Computed values

Within r2SCAN ΔSCF on r2SCAN+rVV10 geometries, a C atom (in C2H6FSi; bonded to 3 H and Si, and to Mo of the surface) of reacted SiMe3F (split into C2H6FSi (on Mo) and CH3 (on Mo)) on bare Mo(110) (coverage 0.89 per nm²) (remark: not checked against measurements; other products may be lower) is found to have a core-level C 1s binding-energy shift (relative to C bonded to 3 H and Si in gaseous SiMe3F, after adding the adsorbate-free surface's work function) of -1.51 eV, an initial-state part of the C 1s shift (relative to C bonded to 3 H and Si in gaseous SiMe3F, after adding the adsorbate-free surface's work function) of 1.51 eV and a final-state (screening) part of the C 1s shift (relative to C bonded to 3 H and Si in gaseous SiMe3F, after adding the adsorbate-free surface's work function) of -3.02 eV.

one sulfur atom introduced into the amorphous Ti$_{42}$Si$_8$N$_{50}$ structure (in one cell, at the highest saddle of the easiest endless path, with nearby atoms N 2.07, Si 2.14, Ti 2.29, Ti 2.55 Å away, without zero-point energy) was studied in PBEsol on rescaled r2SCAN geometries (remark: not checked against measurements; a cell of the glass isn't fully settled; the settled glass's own saddles weren't calculated, which makes the barrier unsure; for H in metallic glasses such barriers are mostly above the measured ones; a learned potential made the glass), where its activation energy of permeation (per atom, from triplet S2 gas) equals -0.11 eV.

interfacial Nb in the Cu(111)/bcc-Ta(110) coincidence-lattice supercell (areal solute density 1/0.78 nm⁻², commensurate 14:10 surface cells, θ = 10.2°, ε(Ta) = 3.1%, -2.7%) was studied in RPBE (remark: the same calculation in r2SCAN missed its lab check; an idealized interface, with no sites tried inside the Ta; the conductor would break within itself first), where its Rice-Wang change in the work of separation per solute atom (negative if embrittling) (solute on the Cu fracture surface) equals 0.64 eV.

Within TASK on r2SCAN geometries, crystalline GaSb (F-43m) containing 6.25 Ge_Ga impurities per hundred Ga sites (1.1×10²¹ cm⁻³) (periodically arranged neutral impurities, cell dimensions from r2SCAN+rVV10 for the undoped crystal, no spin-orbit interaction) (remark: not checked against measurements) is found to have a number of free electrons per dopant of 1.